| Formula | System | Method | Remark | Outward kinetic energy left to the Si once it has escaped (estimated after a recoil of 26.31 eV) [eV] | Outward kinetic energy left to the Si once it has escaped (estimated after a recoil of 29.42 eV) [eV] |
|---|---|---|---|---|---|
| bare α-quartz SiO2(0001), closed by siloxane bridges | recoil ejection of Si from the surface, kick along the outward normal to the Si atom, which has 4 Si-O bonds to the surface and lies 0.63 Å below the highest atom, 1.44 nm² cell at 0 K | r2SCAN molecular dynamics | not checked against measurements | 0.77 | 4.76 |